Computed values

At the r2SCAN level, an In atom (bonded to 6 O; 3.31 Å from the defect) at interstitial H (charge -1; as H on metal; nearest metals Ga at 1.5 Å, Zn at 2.5 Å, In at 2.6 Å, Zn at 2.9 Å and In at 3.3 Å) in amorphous InGaZnO4 generated with a cooling rate of 270 K/ps (remark: such values missed their lab check, which had only other elements; a learned potential made the glass; usually not the lowest form at this charge) shows a ¹¹⁵In quadrupolar coupling constant C_Q of 273 MHz and a ηQ of 0.88.